Computed values

[r2SCAN + transition-state theory] H at an interstitial site in amorphous In-W oxide (In:W = 14:1 at. ratio), mean value over the sites (remark: a learned potential made the glass; not checked against measurements): log₁₀ Γ (Γ in s⁻¹), minimum-barrier O-to-O proton hop, charge +1, T = 100 °C = 5.9, log₁₀ Γ (Γ in s⁻¹), minimum-barrier O-to-O proton hop, charge +1, T = 250 °C = 7.9, log₁₀ Γ (Γ in s⁻¹), minimum-barrier O-to-O proton hop, charge +1, T = 400 °C = 9.0
[HISS + transition-state theory with r2SCAN prefactors] amorphous indium gallium zinc oxide (In:Ga:Zn = 5:1:6 in atomic ratio) with interstitial oxygen, mean value over the sites (remark: a learned potential made the glass; not checked against measurements; it may sooner change its charge at most sites; a lower hop is often missed): log10 of the lowest-barrier rate, s⁻¹, for relocating the O-O bond onto another O pair, charge state 0, T = 100 °C = -11.0, log10 of the lowest-barrier rate, s⁻¹, for relocating the O-O bond onto another O pair, charge state 0, T = 250 °C = -4.0, log10 of the lowest-barrier rate, s⁻¹, for relocating the O-O bond onto another O pair, charge state 0, T = 400 °C = -0.2
[HSE06 + transition-state theory with r2SCAN prefactors] (N₂)_i in a-GaZnO (Ga:Zn = 1:2), void-adjacent site average (remark: a learned potential made the glass; not checked against measurements; a lower hop is often missed; one hop doesn't show how mobile it is): decimal logarithm of the lowest-barrier N₂ hopping rate per second at 100 °C, charge 0 = -9.9, decimal logarithm of the lowest-barrier N₂ hopping rate per second at 250 °C, charge 0 = -3.7, decimal logarithm of the lowest-barrier N₂ hopping rate per second at 400 °C, charge 0 = -0.2
[r2SCAN + transition-state theory] amorphous indium tin zinc oxide (In:Sn:Zn = 4:1:1 in atomic ratio) with interstitial hydrogen, mean value over the sites (remark: a learned potential made the glass; not checked against measurements): log₁₀ Γ (Γ in s⁻¹), minimum-barrier O-to-O proton hop, charge +1, T = 100 °C = 6.5, log₁₀ Γ (Γ in s⁻¹), minimum-barrier O-to-O proton hop, charge +1, T = 250 °C = 8.3
[DD-PBE0 + transition-state theory with r2SCAN prefactors] chlorine-on-oxygen substitutional defect in amorphous indium-gallium-zinc oxide (In:Ga:Zn molar ratio of 3:1:1), mean value over the sites (remark: a learned potential made the glass; not checked against measurements; a lower hop is often missed; one hop doesn't show how mobile it is): log10 of the lowest-barrier hop rate per second, charge +1, Cl moving to another site, at 100 °C = -11.1, log10 of the lowest-barrier hop rate per second, charge +1, Cl moving to another site, at 250 °C = -4.2, log10 of the lowest-barrier hop rate per second, charge +1, Cl moving to another site, at 400 °C = -0.4
[HSE06 (relaxed in HSE06) + transition-state theory with r2SCAN prefactors] (N₂)_i in a-InGaO (In:Ga = 1:2), void-adjacent site average (remark: a learned potential made the glass; not checked against measurements; a lower hop is often missed; one hop doesn't show how mobile it is): decimal logarithm of the lowest-barrier N₂ hopping rate per second at 100 °C, charge 0 = -10.2, decimal logarithm of the lowest-barrier N₂ hopping rate per second at 250 °C, charge 0 = -3.6, decimal logarithm of the lowest-barrier N₂ hopping rate per second at 400 °C, charge 0 = 0.1
[DD-PBE0 + transition-state theory with r2SCAN prefactors] Cl_O in amorphous In-Ga oxide (In:Ga = 2:1), mean value over the sites (remark: a learned potential made the glass; not checked against measurements; a lower hop is often missed; one hop doesn't show how mobile it is): log10 of the lowest-barrier hop rate per second, charge +1, Cl moving to another site, at 100 °C = -9.4, log10 of the lowest-barrier hop rate per second, charge +1, Cl moving to another site, at 250 °C = -3.0, log10 of the lowest-barrier hop rate per second, charge +1, Cl moving to another site, at 400 °C = 0.5
[r2SCAN + transition-state theory] an O vacancy in amorphous Ga-Zn oxide (Ga:Zn = 1:1), mean over sites (remark: a learned potential made the glass; not checked against measurements): log10 vacancy hopping rate [s⁻¹], lowest-E_a jump, charge +2, 100 °C = 2.4
[r2SCAN + transition-state theory] single H substituting for one O in amorphous In–Mg oxide of composition In:Mg = 5:1, mean value over the sites (remark: a learned potential made the glass; not checked against measurements; in r2SCAN it would probably ionise first at some sites): common logarithm of the jump frequency in s⁻¹ for the lowest-barrier H migration step among metal cations, charge state +1, at 100 °C = -4.1, common logarithm of the jump frequency in s⁻¹ for the lowest-barrier H migration step among metal cations, charge state +1, at 250 °C = 0.8, common logarithm of the jump frequency in s⁻¹ for the lowest-barrier H migration step among metal cations, charge state +1, at 400 °C = 3.4
[HISS + transition-state theory with r2SCAN prefactors] interstitial H in amorphous In-Al-Zn oxide (In:Al:Zn = 3:1:2), mean over sites (remark: a learned potential made the glass; not checked against measurements; in r2SCAN it would probably ionise first at some sites; a larger cell would probably lower r2SCAN's barrier at most sites): log10 of the hop rate (s⁻¹) for the lowest-barrier jump of metal-bound H to form a hydroxyl, charge state -1, 100 °C = -3.8, log10 of the hop rate (s⁻¹) for the lowest-barrier jump of metal-bound H to form a hydroxyl, charge state -1, 250 °C = 1.1, log10 of the hop rate (s⁻¹) for the lowest-barrier jump of metal-bound H to form a hydroxyl, charge state -1, 400 °C = 3.8
[HSE06 + transition-state theory with r2SCAN prefactors] V_O filled by two H in amorphous Ga₂O₃, mean value over the sites (remark: a learned potential made the glass; not checked against measurements): lg of the lowest-barrier 2 metal–H → metal–H + hydroxyl rate in s⁻¹, 0 charge state, 100 °C = -3.5, lg of the lowest-barrier 2 metal–H → metal–H + hydroxyl rate in s⁻¹, 0 charge state, 250 °C = 1.3, lg of the lowest-barrier 2 metal–H → metal–H + hydroxyl rate in s⁻¹, 0 charge state, 400 °C = 4.0
[HSE06 (relaxed in HSE06) + transition-state theory with r2SCAN prefactors] O vacancy in amorphous In–Ge–O with a cation ratio In:Ge of 5:1, mean value over the sites (remark: a learned potential made the glass; not checked against measurements; leaves out hops that are too fast for the theory, which lowers the mean): log10 vacancy hopping rate [s⁻¹], lowest-E_a jump, charge +2, 100 °C = 4.2, log10 vacancy hopping rate [s⁻¹], lowest-E_a jump, charge +2, 250 °C = 6.7, log10 vacancy hopping rate [s⁻¹], lowest-E_a jump, charge +2, 400 °C = 8.1
[HSE06 (relaxed in HSE06) + transition-state theory with r2SCAN prefactors] interstitial O in amorphous In-Ga-Zn oxide (In:Ga:Zn = 2:1:1), mean over sites (remark: a learned potential made the glass; not checked against measurements; it may sooner change its charge at most sites; a lower hop is often missed; leaves out hops that are too fast for the theory, which lowers the mean): log10 Γ for the lowest-barrier hop of the extra oxide ion, Γ in s⁻¹, q = -2, 400 °C = 6.0
[HISS + transition-state theory with r2SCAN prefactors] amorphous indium gallium zinc oxide (In:Ga:Zn = 4:2:3 in atomic ratio) with interstitial oxygen, mean value over the sites (remark: a learned potential made the glass; not checked against measurements; it may sooner change its charge at most sites; a lower hop is often missed): log10 of the lowest-barrier rate, s⁻¹, for relocating the O-O bond onto another O pair, charge state 0, T = 100 °C = -9.7, log10 of the lowest-barrier rate, s⁻¹, for relocating the O-O bond onto another O pair, charge state 0, T = 250 °C = -3.2, log10 of the lowest-barrier rate, s⁻¹, for relocating the O-O bond onto another O pair, charge state 0, T = 400 °C = 0.4
[DD-PBE0 + transition-state theory with r2SCAN prefactors] substitutional hydrogen on an oxygen site, H_O, in amorphous indium tin zinc oxide (In:Sn:Zn = 3:1:2), mean value over the sites (remark: a learned potential made the glass; not checked against measurements; in r2SCAN it would probably ionise first at some sites): log10 of the hop rate (s⁻¹) for the lowest-barrier jump of metal-bound H to form a hydroxyl, charge state +1, 100 °C = -1.7, log10 of the hop rate (s⁻¹) for the lowest-barrier jump of metal-bound H to form a hydroxyl, charge state +1, 250 °C = 2.5
[DD-PBE0 + transition-state theory with r2SCAN prefactors] F at an interstitial site in amorphous Ga-Zn oxide (Ga:Zn = 5:1 at. ratio), mean value over the sites (remark: a learned potential made the glass; not checked against measurements; a lower hop is often missed; one hop doesn't show how mobile it is): log10 of the lowest-barrier hop rate per second, charge -1, F moving to another site, at 100 °C = 1.3, log10 of the lowest-barrier hop rate per second, charge -1, F moving to another site, at 250 °C = 4.6, log10 of the lowest-barrier hop rate per second, charge -1, F moving to another site, at 400 °C = 6.4
[HSE06 + transition-state theory with r2SCAN prefactors] H_int in a-InGaSnZnO, In:Ga:Sn:Zn = 2:1:1:2, mean value over the sites (remark: a learned potential made the glass; not checked against measurements; in r2SCAN it would probably ionise first at some sites): common logarithm of the jump frequency in s⁻¹ for the lowest-barrier H migration step among metal cations, charge state -1, at 100 °C = 0.5, common logarithm of the jump frequency in s⁻¹ for the lowest-barrier H migration step among metal cations, charge state -1, at 250 °C = 4.1, common logarithm of the jump frequency in s⁻¹ for the lowest-barrier H migration step among metal cations, charge state -1, at 400 °C = 6.2